Simulation summary

## ordered Sc₀.₅Ga₀.₅N (space group P3m1), at the lattice parameters of ScAlN₂
GGA-PBE results
wavenumber of the lowest-lying optical phonon at the Brillouin zone centre (negative if imaginary): 142.5 1/cm
average high-frequency dielectric constant: 6.478
zero-frequency electronic refractive index (directional average): 2.545
birefringence Δn (ne − no): -0.037

## AuAgS (space group Fddd)
PBE+D3(BJ) results
formation energy: -0.03 eV per atom